{"compound": "GaAlTi4O2", "space_group": "#187", "system": "m/n superlattice, m = 1, n = 1", "method": "BEEF-vdW", "density of states within about 0.4 eV of the Fermi energy [states/eV per atom]": 0.645}
{"compound": "ordered ZnS0.5Se0.5", "space_group": "#122", "method": "hybrid DFT (HSE06)", "unit-cell edge length a [Å]": 5.563, "c-axis length [Å]": 11.12, "D_calc [g/cm^3]": 4.668, "mean distance to the closest neighbouring atom [Å]": 2.384, "mean S–neighbor distance (4 nearest neighbors) [Å]": 2.358}
{"compound": "ordered Hf0.5Zr0.5O2", "space_group": "#4", "system": "m/n superlattice, m = 2, n = 2", "method": "DFT-PBEsol", "mean atomic volume [Å3/atom]": 11.1}
{"compound": "TiHfGe2O8", "space_group": "#13", "system": "m/n superlattice, m = 2, n = 2", "method": "DFT (r2SCAN)", "mean Hf–neighbor distance (8 nearest neighbors) [Å]": 2.174, "mean Ti–neighbor distance (8 nearest neighbors) [Å]": 2.117}
{"compound": "Al2S2Te", "space_group": "#109", "method": "TASK", "hole effective mass (harmonic mean over directions) [mₑ]": 2.047, "median of the optical transition energies [eV]": 7.597}
{"compound": "Cu4Pd6ZnMg", "space_group": "#164", "system": "m/n superlattice, m = 2, n = 2", "method": "DFT (r2SCAN)", "mean atomic volume [Å3/atom]": 13.7}
{"compound": "MgY3C", "space_group": "Pm-3m", "method": "DFT (r2SCAN)", "computed band-gap energy [eV]": 0.00}
{"compound": "FeMn", "space_group": "#221", "method": "DFT (r2SCAN)", "magnetic moment per atom [Bohr magnetons per atom]": 1.54}